Cu [Fm-3m], adsorbed atomic I on the (111) surface, unreconstructed, with the A step (close-packed, with a square microfacet), on the vicinal (557) surface with terraces 12.4 Å wide, one I per 7.6 Å of step, with I at the step, in an fcc hollow, bonded to 1 Cu of the step's edge and 2 Cu of the terrace | RPBE on rescaled PBEsol geometries (remark: not checked against measurements) | relative energy ΔE with respect to the most favorable terrace site: -0.10 eV
NiAl [Pm3̄m, No. 221], N atom adsorption on the (110) surface, bulk-terminated stepped (5 4 1̄) surface with steps along [11̄1] and 10.5 Å wide terraces, N adsorbed at the terrace centre at one atom per 9.9 Å of step, bonded to 2 Al and 2 Ni of the terrace | RPBE on rescaled PBEsol geometries (remark: not checked against measurements) | relative energy ΔE with respect to the most favorable terrace site: 0.04 eV
W [Im-3m], adsorbed atomic F on the (110) surface, unreconstructed, with the step along [1-11], on the vicinal (5 4 -1) surface with terraces 11.6 Å wide, one F per 8.2 Å of step, with F in the terrace's middle, bonded to 2 W of the terrace | r²SCAN+rVV10 on rescaled PBEsol geometries (remark: not checked against measurements) | relative energy ΔE with respect to the most favorable terrace site: 0.01 eV
Ru [P63/mmc], adsorbed atomic B on the (0001) surface, unreconstructed, with the B step (close-packed, with a triangular microfacet), on the vicinal (01-19) surface with terraces 10.5 Å wide on average, between A and B steps in turn, one B per 8.1 Å of step, with B at the step, bonded to 1 Ru of the step's edge, 1 Ru of the terrace and 2 Ru of the step's foot | r²SCAN+rVV10 on rescaled PBEsol geometries (remark: not checked against measurements) | relative energy ΔE with respect to the most favorable terrace site: -0.23 eV